We ran HSE06 at r2SCAN's lattice on the N-S pair (Nᵢ–S_Si) in Si (charge +1, Cs symmetry, local vibrational mode: the highest of 3) and found that its harmonic vibrational frequency (64-site supercell, single k-point) is 1071 1/cm. When the band of the wag of NH2 bonded to Hf (mixed with the Hf-N stretch of NH2 bonded to Hf; one mode per cell) at the reacting site after the step O-HfCl3* + NH3 → O-HfCl2(NH2)* + HCl (earlier: HfCl4 binds at O-H and loses Cl as HCl) on SiO₂(101) (α-cristobalite, 4.9 single silanols/nm²) (simulation cell of 1.6 nm²) is calculated with r2SCAN+rVV10 (remark: such values missed their lab check in r2SCAN+rVV10; the product may have lower forms; less sure, as it couples to atoms that were held), the harm. freq. is 528 1/cm and the harmonic vibrational frequency upon H-to-D isotopic substitution is 412 1/cm. When the band of the Hf-F stretch of F bonded to Hf (mixed with the antisymmetric Hf-O stretch of O bonded to three Hf; one mode per cell) on amorphous HfO2 with 6.7 F per nm² (1.2 nm² cell) is calculated with r2SCAN+rVV10 (remark: such values missed their lab check in r2SCAN+rVV10; one small patch, and a learned potential made the glass), the harm. freq. is 650 1/cm.